Simulation summary

the aqueous conversion of [Hf(C6H5O3)(OH)3(H2O)2] (pentagonal bipyramidal, singlet, ligand bound by 1 carbonyl O and 1 phenolic O) to [Hf(C6H5O3)(OH)3(H2O)] (octahedral, singlet, ligand bound by 1 carbonyl O and 1 phenolic O) (balanced by liquid water; ligand, in any protonation state: maltolate) was studied in ωB97M-V/SMD//B3LYP-D4 with 12 explicit outer waters and a learned potential's vibrations (remark: not checked against measurements; unsure by about 10 kJ/mol), where its Gibbs energy change under standard-state conditions at 25 °C equals 12.0 kJ mol⁻¹.

the aqueous conversion of [Al(C2H4NO2)(H2O)4]²⁺ (octahedral, singlet, ligand bound by 1 amine N and 1 carboxyl O) to [Al(C2H5NO2)(OH)(H2O)3]²⁺ (trigonal bipyramidal, singlet, ligand bound by 1 carboxyl O, protonated at amine N) (balanced by liquid water; ligand, in any protonation state: glycinate) was studied in ωB97M-V/SMD//B3LYP-D4 with no outer waters (remark: not checked against measurements), where its Gibbs energy change under standard-state conditions at 25 °C equals 22.5 kJ mol⁻¹.